Computed values

Formula, Symmetry, Case, Method, Remark, "Lowest resonant phonon-scattering frequency (sharp or broad, from the scattering phase shifts) [THz]"
GaInO₄Zn, R3m, "As substituting for In (As_In), ordered structure, +2 charge state", HSE06 (partly with r²SCAN force constants) + T-matrix, "not checked against measurements; the defect's scattering is probably a little low; a charged defect's resonance can depend on the cell's size; the real, disordered material conducts heat much less well", 2.6